Computed values

bixbyite In2O3 in Ia-3, palladium replacing indium (Pd_In), charge +1, on the In site with 6 O at 2.18 Å, atom: O with 1 Pd at 2.03 Å and 3 In at 2.19 to 2.26 Å, 2.0 Å from the defect
functional: HSE06 ΔSCF on r²SCAN geometries
remark: such values missed their lab check
O 1s core-level binding energy shift from the defect-free crystal: 0.60 eV

thermal atomic layer deposition of CoAl from CoH(PF3)4 followed by Al(C2H5)3 on the mixed Al/Co-terminated CoAl(110) surface, doses: 10 Pa for 2 s then 100 Pa for 10 s, with 5 s purges
functional: a mean-field microkinetic model on r²SCAN+rVV10//rev-vdW-DF2 (worse than guessing on published processes)
remark: this model missed its lab check; growth from the precursor alone may be false; the slab's lower magnetic state isn't used; no growth of CoAl, with solid AlF3 favoured; that may be false, as this functional puts deposition too far uphill; the co-reactant alone keeps depositing its own metal; not yet steady
net GPC (Al, 300 °C): 0.00 atoms/nm²
net GPC (Co, 300 °C): 0.0073 atoms/nm²
net GPC (Al, 400 °C): -0.0053 atoms/nm²
net GPC (Co, 400 °C): 0.023 atoms/nm²

gas-phase release of a singly charged chlorine cation from TaFCl⁺ to form TaF
functional: ωB97M-V//ωB97X-D3(BJ)
remark: not checked against measurements
fragmentation energy at 0 K: 9.96 eV

bare RuAl(110), Zn atom (in C2H5Zn; bonded to C, and to 2 Ru of the surface) of reacted ZnEt2 (split into C2H5Zn (on Ru) and C2H5 (on Ru)), coverage 1.00 per nm²
functional: r²SCAN ΔSCF on r²SCAN+rVV10 geometries
remark: its lab check passed, but had no case like this; its calibration, in a metal, may not carry over; other products may be lower
Fermi-referenced Zn 2p3/2 XPS binding energy calibrated to a single measured peak: 1020.83 eV

corundum (Al2O3), tin replacing aluminum (Sn_Al), charge 0, spin 1/2, about C3 symmetry, nucleus: Al with 6 O at 1.85 to 1.97 Å, 3.67 Å from the atom with the most spin, mean of 3 alike
functional: HSE06
remark: this charge is never the stable one; the isotropic part lacks core polarization
isotropic ²⁷Al HFCC: 3.09 MHz
²⁷Al anisotropic hyperfine constant b (A∥ = a + 2b): 0.29 MHz

reaction Co(tmeda)Cl2* → CoCl2* + tmeda* on Co(0001), tmeda: tetramethylethylenediamine
functional: RPBE//rev-vdW-DF2
remark: a lower path, on which other bonds change too, may exist; the barrier may be far too high, as the path may not begin at the reactant's lowest pose; it probably has a faster way to split; only an estimate, as no saddle converged
saddle-point energy with respect to the gaseous reactant: 1.50 eV

P21/c HfO2 with 6.25% of the cations replaced by Gd, charge-balanced by O vacancies at 1.56% site concentration, epitaxially strained to the (111) plane of the polar phase at +1% biaxial strain, in its own lowest-energy orientation, single Hf30Gd2O63 SQS
functional: PBEsol
remark: not checked against measurements; the monoclinic phase is strongly distorted
average low-frequency dielectric constant at constant strain: 27.7
clamped static ε⊥, with the long axis at approx. 55° and the twofold axis at approx. 55° to the film normal and the normal within its acute angle: 23.1
mean electronic dielectric constant: 4.87
lowest eigenvalue of the clamped static dielectric tensor: 17.8
ε2^S (static, ε1^S ≤ ε2^S ≤ ε3^S, principal values): 24.4
largest eigenvalue of the static dielectric tensor at fixed strain: 41.0

the gas-phase dissociative electron attachment e⁻ + CF3CHO → CF3 + HCO⁻, parent molecule: trifluoroacetaldehyde
functional: r²SCAN-D4//ωB97X-D3(BJ)
remark: not checked against measurements
Eth (thermochemical, 0 K): 3.01 eV

gas-phase unimolecular decomposition of the Rh(OH)2 cation to the Rh(OH) cation and neutral OH
functional: ωB97M-V//ωB97X-D3(BJ)
remark: not checked against measurements; a ground state's spin is unsure
fragmentation energy at 0 K: 2.49 eV

the reaction CC(O)O* → CO2* + C* on Mo(321)
functional: harmonic transition-state theory on RPBE//rev-vdW-DF2
remark: the saddle has no imaginary mode on a rigid slab; the barrier may be too low, as DFT didn't follow the whole path
log10 kf(200 °C) in s⁻¹: 3.5
log10 kf(300 °C) in s⁻¹: 5.1
log10 kf(400 °C) in s⁻¹: 6.3
log10 of the reverse rate coefficient in s⁻¹ per surface site at 300 °C, for unit coverages of the reacting species: 5.1

gas-phase ligand exchange between Ni(CH2CHCH2)2 and Si2H6 to form NiH(CH2CHCH2) and CH2CHCH2SiH2SiH3
functional: PW6B95-D3(BJ)//ωB97X-D3(BJ)
remark: not checked against measurements
enthalpy of reaction at 298 K: 142.5 kJ mol⁻¹

anatase (O2Ti), lithium at an interstitial site (Li_i)
functional: DD-RSH-CAM
remark: a lower state may be missing; this method missed its lab check
q_max (stable charge states): 1 e
lower limit of the stable charge states: 0.00 e

bulk SiGe (F-43m) in which In substitutes for 6.25% of the Ge (N_In = 1.5×10²¹ cm⁻³), ordered alloy, neutral dopants in a periodic supercell, undoped r2SCAN lattice parameters, without SOC
functional: TASK on r²SCAN geometries
remark: the same calculation in HSE06 missed its lab check
theoretical ΔEg on doping (host-like band edges): -0.172 eV

AlN(10-10), with one NH2 on each top Al and one H on each top N, band of the antisymmetric C-H stretch of CH3 bonded to C (6 modes per cell) at the reacting site after the step N-H* + Hf(NEtMe)4 → N-Hf(NEtMe)3* + HNEtMe, 0.9 nm² cell
functional: r²SCAN+rVV10
remark: the product may have lower forms
average interatomic distance in the bonds that stretch: 1.094 Å

LaF3 (0001), reaction La(NMe2)2* + F* → La vacancy + LaF(NMe2)2(g) at a top La atom (originally bonded to 9 F), A = 1.33 nm² per surface cell
functional: rev-vdW-DF2//r²SCAN+rVV10
remark: not checked against measurements; a state may be metastable
energy required for desorption of the etch product: 4.83 eV

gas-phase ion-pair formation e⁻ + CHCl=CHCl → CHCl⁺ + CHCl⁻ + e⁻, parent molecule: (Z)-1,2-dichloroethylene
functional: CCSD(T)//ωB97X-D3(BJ)
remark: not checked against measurements
Eth (thermochemical, 0 K): 14.47 eV